Computed values

crystal	space group	system	functional	remark	substitution energy [eV]
Sr2Cu3ZnSn4	C222	Sn-site Al (site 1 of 3), 1-in-12 replacement	vdW-DF3-opt1	doubtful: it includes the strain energy of another functional's geometry	0.06
Ti3SiO	Cmcm	F substituting for O, 1 in 6	r²SCAN+D3(BJ)	-	2.26